- GeSi3O8 (Fmm2): PBE calculated lowest direct bandgap 4.955 eV
- TaVS5 (Pm): PET-MAD-S 1.6 (machine-learned potential) (remark: without LO-TO splitting) top zone-centre optical mode 410 cm⁻¹
- ordered Sr0.5Ca0.5Zr0.5Ti0.5O3 (P-42c), under uniaxial strain of +2% in the [001] direction: PBEsol calculated lowest direct bandgap 2.862 eV
- Cu (copper) (I4/mmm): MACE-MPA-0 (machine-learned potential) (remark: doubtful: the cell is unstable against strain in DFT) single-crystal elastic constant C11 111.9 GPa, single-crystal elastic constant C12 144.2 GPa, single-crystal elastic constant C13 123.0 GPa, single-crystal elastic constant C33 148.8 GPa, single-crystal elastic constant C44 85.65 GPa
- Hf6ZrN7 (C2/m), +2.4% (001) biaxial strain: RPBE density of states within about 0.4 eV of the Fermi energy 0.326 states/eV per atom
- BrF3 (bromine trifluoride) (Cmc2_1), under uniaxial strain of +2% in the [001] direction: HSE06@PBE calculated lowest direct bandgap 4.266 eV
- TaVO5 (Cmcm): r2SCAN (remark: doubtful) average electron effective mass 0.59 m₀
- HfSSe (P2/m), +3% biaxial strain in the (100) plane, other dimensions held: MACE-MPA-0+D3(BJ) (machine-learned potential) E_strain 18.21 meV per atom, average in-plane stress (σxx + σyy)/2 (tensile > 0) 3.956 GPa
- Mo6C5 (C2/m), +0.8% biaxial strain in the (001) plane: LAK calculated band gap 0.00 eV
- GeTaCSn (P3m1): PBEsol formation energy 0.54 eV per atom
- SrCoPO2 (P4/mmm): PBEsol total magnetic moment per atom 0.22 Bohr magnetons per atom
- Ba5P4 (Pnma), under uniaxial strain of -0.8% in the [001] direction: PBEsol maximum first-shell bond length around barium 3.988 Å, average Poisson strain 0.186 %